Simulation summary

V7W2Mo2 (space group C2/m) | r2SCAN | DOS at the Fermi level (SOC included): 0.99 per eV per atom
AuSrGe (space group Pmmm) | r2SCAN | DOS at the Fermi level (SOC included): 0.43 per eV per atom
MnWNb2 (space group P4/mmm) | r2SCAN | DOS at the Fermi level (SOC included): 0.58 per eV per atom | cohesive energy per atom with spin-orbit coupling (SOC): 5.84 eV atom⁻¹
Ta3Hf2Si4 (space group P2_1/c) | r2SCAN | DOS at the Fermi level (SOC included): 0.31 per eV per atom | cohesive energy per atom with spin-orbit coupling (SOC): 6.72 eV atom⁻¹
Ni2Ti2Sb (space group P4/mbm) | r2SCAN | DOS at the Fermi level (SOC included): 0.46 per eV per atom
Ba2Cu3AuAs4 (space group P-4m2) | r2SCAN | DOS at the Fermi level (SOC included): 0.39 per eV per atom
CoIr6Ga5 (space group Immm) | r2SCAN | DOS at the Fermi level (SOC included): 0.15 per eV per atom
Au3PdCa2 (space group Pmm2) | r2SCAN | DOS at the Fermi level (SOC included): 0.33 per eV per atom
SmCuSb2 (space group P4/nmm) | r2SCAN | DOS at the Fermi level (SOC included): 0.30 per eV per atom
InIrY4Ge4 (space group C2/m) | r2SCAN | DOS at the Fermi level (SOC included): 0.27 per eV per atom
CuPt3Sr2Sb4 (space group P-4m2) | r2SCAN | DOS at the Fermi level (SOC included): 0.35 per eV per atom
MgHf2Zr3 (space group P4/mmm) | r2SCAN | DOS at the Fermi level (SOC included): 1.03 per eV per atom | cohesive energy per atom with spin-orbit coupling (SOC): 5.06 eV atom⁻¹
HfCu2Li2Te4 (space group C2/m) | r2SCAN+rVV10 | DOS at the Fermi level (SOC included): 0.11 per eV per atom
Ga4Ir2NiSr (space group R-3m) | r2SCAN | DOS at the Fermi level (SOC included): 0.43 per eV per atom
Ta2TiIn2Se6 (space group C2/m) | r2SCAN+rVV10 | DOS at the Fermi level (SOC included): 0.32 per eV per atom
CuHfGe (space group P6_3/mmc) | r2SCAN | DOS at the Fermi level (SOC included): 0.32 per eV per atom
Al2NiTa6 (space group P-62m) | r2SCAN | DOS at the Fermi level (SOC included): 0.55 per eV per atom | cohesive energy per atom with spin-orbit coupling (SOC): 6.53 eV atom⁻¹
GaAu4Y (space group P2/m) | r2SCAN | DOS at the Fermi level (SOC included): 0.34 per eV per atom
Sn2Au2Sr3 (space group C2/m) | r2SCAN | DOS at the Fermi level (SOC included): 0.38 per eV per atom
IrCsO3 (space group P6_3/mmc) | r2SCAN | DOS at the Fermi level (SOC included): 0.53 per eV per atom
AlCr8Ta2Hf (space group P3m1) | r2SCAN | DOS at the Fermi level (SOC included): 0.63 per eV per atom | cohesive energy per atom with spin-orbit coupling (SOC): 4.29 eV atom⁻¹
Mo3Sb7 (space group Im-3m) | r2SCAN | DOS at the Fermi level (SOC included): 0.97 per eV per atom
Sn6P2TeSe3 (space group C2/m) | r2SCAN+rVV10 | DOS at the Fermi level (SOC included): 0.38 per eV per atom
Sn2Zn2Ba (space group I4/mmm) | r2SCAN | DOS at the Fermi level (SOC included): 0.28 per eV per atom